1. isolated neutral Br–Sn diatomic system, lowest-energy electronic solution found, vs. two non-interacting atoms: scalar-relativistic r2SCAN (remark: not checked against measurements) interaction energy (0.3 Å apart) 10416.3 eV, interaction energy (0.35 Å apart) 7075.8 eV, interaction energy (0.4 Å apart) 4997.5 eV, interaction energy (0.45 Å apart) 3517.2 eV, interaction energy (0.5 Å apart) 2545.0 eV, interaction energy (0.6 Å apart) 1443.3 eV
2. isolated neutral Mo–Hf diatomic system, lowest-energy electronic solution found, vs. two non-interacting atoms: scalar-relativistic Hartree-Fock (remark: not checked against measurements; lacks spin-orbit coupling, which matters here) interaction energy (1.8 Å apart) 5.867 eV, interaction energy (2 Å apart) 3.039 eV, interaction energy (2.2 Å apart) 1.818 eV